DFT results

Compound  Symmetry  Functional  Remark  Enthalpy of formation [eV atom⁻¹]
rhombohedral AlIn2B2N5  R3m  PET-OMat-S (machine-learned potential)  -  -0.18
monoclinic NbTlO4  P2/c  revTPSS  doubtful: it includes the strain energy of another functional's geometry  -1.69